Calculated properties

In3Se2S (Cm, monoclinic), free-standing 2D crystal, 2-layer stack by PBE+D3(BJ) (remark: doubtful) → harmonic average of the effective mass of holes over crystal directions 2.967 m_0
InAlO3 (R3c, rhombohedral) by PBE+D3(BJ) (remark: doubtful) → harmonic average of the effective mass of holes over crystal directions 2.635 m_0
LiNaH4N2 (Fdd2, orthorhombic) by PBEsol (remark: doubtful) → harmonic average of the effective mass of holes over crystal directions 1.151 m_0
MoSTe (Cm, monoclinic), free-standing 2D crystal, 2-layer stack by LDA → harmonic average of the effective mass of holes over crystal directions 2.099 m_0